DFT (PBEsol) predicts that CuGeLu (P6₃mc) has a C33 of 147.6 GPa, a C44 of 84.99 GPa, a ħω_p (directional average) of 2.398 eV, an ab-plane unscreened plasma frequency of 2.727 eV, an ω_p ∥ c of 1.543 eV and an orientationally averaged ρλ figure of merit of 49.37 10⁻¹⁶ Ω m².
DFT (PBEsol) predicts that Ge₂Si₂VW (P4mm) has a C33 of 386.6 GPa, a C44 of 187.1 GPa, a ħω_p (directional average) of 3.360 eV, an ab-plane unscreened plasma frequency of 3.885 eV, an ω_p ∥ c of 1.922 eV and an orientationally averaged ρλ figure of merit of 20.02 10⁻¹⁶ Ω m².